- PrPdSn in #62: r2SCAN average imaginary part of the interband relative permittivity (800–2500 nm) 23
- gamma-CuBr in F-43m: r2SCAN elastic tensor component C11 57.9 GPa, elastic tensor component C12 45.4 GPa, elastic tensor component C44 17.5 GPa [experiment: C11 43.5 GPa, C12 34.9 GPa, C44 14.7 GPa]
- Ag2Au6Si in #189: r2SCAN real part of the dielectric function at 633 nm -17, imaginary part of the dielectric constant at a wavelength of 633 nm 15
- Cs4Y3PaS8 in #166: r2SCAN+rVV10 Pa–S nearest-neighbor distance 2.77 Å, Y–S nearest-neighbor distance 2.77 Å, Cs–S nearest-neighbor distance 3.45 Å
- K2Tl3NpS6 in C2/m: r2SCAN+rVV10 number of 3p electrons per potassium atom in filled states 6.0, centroid of the occupied K 3p PDOS (E_VBM = 0) -12.68 eV, number of 6s electrons per thallium atom in filled states 1.8, centroid of the occupied Tl 6s PDOS (E_VBM = 0) -3.69 eV, number of 6p electrons per thallium atom in filled states 1.0, number of 6d electrons per neptunium atom in filled states 3.0
- CuMoF6 in #139: r2SCAN+U mean Bader charge on copper atoms 1.53 e, mean Bader charge on molybdenum atoms 2.67 e, mean Bader charge on fluorine atoms -0.70 e
- La2PtGe in #11: r2SCAN PDOS(EF) of lanthanum 5d orbitals per eV per atom of La 0.29, PDOS(EF) of lanthanum 4f orbitals per eV per atom of La 0.050, PDOS(EF) of platinum 5d orbitals per eV per atom of Pt 0.080, PDOS(EF) of germanium 4s orbitals per eV per atom of Ge 0.015, PDOS(EF) of germanium 4p orbitals per eV per atom of Ge 0.29
- KZnTiSe3 in #11: HSE06 calculated min. direct gap 1.34 eV
- CaSnP in #129: r2SCAN+rVV10 Sn–P nearest-neighbor distance 2.46 Å, Ca–P nearest-neighbor distance 2.88 Å
- Yb3Ge5 in #189: r2SCAN bulk elastic modulus 59 GPa
- Rb2CrSe3 in #63: r2SCAN+rVV10 mean Bader charge on rubidium atoms 0.80 e, mean Bader charge on chromium atoms 1.23 e, mean Bader charge on selenium atoms -0.95 e
- Mg3VO4 in #13: r2SCAN+U me* 0.38 m_0
- LaNiP in #194: r2SCAN elastic tensor component C11 186 GPa, elastic tensor component C12 83.1 GPa, elastic tensor component C13 82.8 GPa, elastic tensor component C33 149 GPa, elastic tensor component C44 50.3 GPa
- BaAgCu2Cl6 in #2: r2SCAN+U+rVV10 Cu–Cl nearest-neighbor distance 2.19 Å, Ag–Cl nearest-neighbor distance 2.55 Å, Ba–Cl nearest-neighbor distance 3.05 Å
- VPdPt2 in P4/mmm: r2SCAN Pd–Pt nearest-neighbor distance 2.75 Å, V–Pt nearest-neighbor distance 2.75 Å
- C8H24Cl2N4 in #14: r2SCAN+rVV10 shear modulus of elasticity 5.7 GPa, elastic modulus 14.9 GPa, Poisson's ratio σ 0.30, density 1.27 g/cm3, B 11.2 GPa, AU 2.6
- FeTiF6 in #5: r2SCAN+U number of 3d electrons per iron atom in filled states 6.1, centroid of the occupied Fe 3d PDOS (E_VBM = 0) -3.38 eV, number of 3d electrons per titanium atom in filled states 1.7, centroid of the occupied Ti 3d PDOS (E_VBM = 0) -6.36 eV, number of 2p electrons per fluorine atom in filled states 5.6, centroid of the occupied F 2p PDOS (E_VBM = 0) -5.29 eV
- CuMgScSe3 in #63: r2SCAN bulk elastic modulus 61 GPa
- YMgPd2 in #225: r2SCAN elastic tensor component C11 130 GPa, elastic tensor component C12 78.8 GPa, elastic tensor component C44 25.0 GPa
- CaAg3 in #59: r2SCAN cell volume per atom 21 Å³/atom
- BiAlIrO6 in P-31c: r2SCAN electric field gradient (EFG) Vzz at bismuth nuclei -12.7 ×10²¹ V/m², Bi-site field-gradient asymmetry parameter 0.11, abs(CQ) for Bi 129 MHz, highest pure quadrupole resonance frequency of bismuth 21.5 MHz, electric field gradient (EFG) Vzz at aluminum nuclei 0.28 ×10²¹ V/m², Al-site field-gradient asymmetry parameter 0.31
- Ti3SnO in #63: r2SCAN cell volume per atom 15 Å³/atom
- GdErAg2S4 in Cmm2: r2SCAN cell volume per atom 22 Å³/atom
- KCuGa2Cl8 in #147: r2SCAN+rVV10 shifted to the HSE06 gap static refractive index n(0) 1.77, optical dielectric constant 3.13, real part of the complex refractive index at 589 nm 1.80, static electronic birefringence 0.013, birefringence value (Δn) at λ = 589 nm 0.015, Abbe's number 33